Calculated properties

PdSmSb (space group P63/mmc) was studied in r2SCAN meta-GGA, where its 400–700 nm absorption cross section per volume of a sphere in water in the small-particle limit equals 15 μm²/μm³ and its 700–1350 nm absorption cross section per volume of a sphere in water in the small-particle limit equals 3.3 μm²/μm³.